Task: estimate the DFT (r2SCAN) result for orthorhombic hafnium diphosphide (HfP2) (Pnma, no. 62).
Answer: bulk modulus B 137 GPa

Task: estimate the DFT (r2SCAN) result for orthorhombic TbTi4N6 (Cmcm, no. 63) (remark: 4f moments left out).
Answer: net magnetic moment μ 0.0 Bohr magnetons per atom

Task: estimate the r2SCAN+DMFT at 600 K result for BaCuTe2O7 (Ama2).
Answer: magnetic-ion character at the poorer band edge in DMFT, set to 0 if gapless or if a wide band determines the gap 6 %

Task: estimate the DFT (r2SCAN) result for Sc3Tl4 (R-3).
Answer: formation enthalpy -0.3 eV atom⁻¹

Q: What does DFT (r2SCAN) give for rutile tantalum dioxide (P42/mnm, no. 136)?
A: The net magnetic moment μ is 0.0 Bohr magnetons per atom.

Q: What does AFQMC on cohesion (with the RPA's size correction) give for double perovskite Ca2TiSiO6?
A: The cohesive energy from auxiliary-field quantum Monte Carlo is 6.26 eV atom⁻¹ and the correlation fraction of the cohesive energy (E_coh^corr/E_coh) is 36 %.

Q: What does DFT (r2SCAN) give for a (1 1 2)-oriented surface of tetragonal Zn2Fe2OTe3 (P-4m2, no. 115)?
A: The E_surf is 0.1 J m-2.

Q: What does DFT (r2SCAN) give for the (110) surface of Cu2Al2SeS3 (C2)?
A: The E_surf is 0.6 J m-2.

Task: estimate the r2SCAN+rVV10 result for orthorhombic LiAlSeS (Pmm2, no. 25).
Answer: V/N 21 A^3/atom

Q: What does DFT (r2SCAN) give for orthorhombic Mn5Fe (Cmmm, no. 65) (remark: not an altermagnet)?
A: The current spin polarization along the optimal direction is 0.00 %, the maximum altermagnetic spin splitting is 0.00 eV and the average AM spin splitting is 0.000 eV.

Q: What does r2SCAN+rVV10 give for monoclinic Pb2TiO(SeO3)2ClF (P21, no. 4)?
A: The bulk modulus B is 53 GPa.

Q: What does DFT (r2SCAN) give for trigonal MnCoCuGe2 (P3m1, no. 156)?
A: The bulk modulus B is 126 GPa.

Task: estimate the r2SCAN+U result for Li4Mn3O8 (C2/m).
Answer: V/N 9 A^3/atom

Q: What does DFT (r2SCAN) give for Sm4Cd3 (I4/mmm)?
A: The G-modulus is 25 GPa and the Young's modulus (Y) is 63 GPa.

Q: What does DFT (PBEsol) give for cubic MgTi2O4 (Fd-3m, no. 227)?
A: The G-modulus is 57 GPa and the Young's modulus (Y) is 155 GPa.

Task: estimate the r2SCAN+rVV10 result for monoclinic KMgPO4·H2O (Pc, no. 7).
Answer: crystal density 2.73 g/cm^3 and crystal binding energy relative to isolated atoms 4.80 eV atom⁻¹

Task: estimate the DFT (r2SCAN) result for a (3 3 1)-oriented surface of cubic LiWRu2 (Fm-3m, no. 225).
Answer: E_vac − E_F 4.0 eV

Q: What does hybrid DFT (HSE06) give for Ca2MnWO6 (R3)?
A: The formation enthalpy is -2.6 eV atom⁻¹.

Task: estimate the DFT (r2SCAN) result for hexagonal Zr3TlC2 (P63/mmc, no. 194).
Answer: crystal density 8.31 g/cm^3, energy relative to the most stable decomposition products -15 meV/atom, crystal binding energy relative to isolated atoms 6.59 eV atom⁻¹ and total DOS at the Fermi energy 0.26 per eV per atom

Q: What does DFT (r2SCAN) give for monoclinic NbSbO5 (C2/c, no. 15)?
A: The crystal density is 5.72 g/cm^3, the energy relative to the most stable decomposition products is 23 meV/atom and the crystal binding energy relative to isolated atoms is 5.47 eV atom⁻¹.

Q: What does DFT (r2SCAN) give for LaRuSi2 (Cmcm) (no spin)?
A: The crystal density is 6.33 g/cm^3, the crystal binding energy relative to isolated atoms is 5.64 eV atom⁻¹ and the total DOS at the Fermi energy is 0.683 per eV per atom.

Q: What does DFT (PBEsol) give for monoclinic MnCoSi2 (P21, no. 4)?
A: The G-modulus is 134 GPa and the Young's modulus (Y) is 337 GPa.

Task: estimate the r2SCAN+rVV10 result for Nd2Zr3O8Br2 (Pbcn) (remark: 4f levels left out).
Answer: calculated E_g 4.2 eV

Task: estimate the DFT (r2SCAN) result for hexagonal V4GaC3 (P63/mmc, no. 194).
Answer: bulk modulus B 237 GPa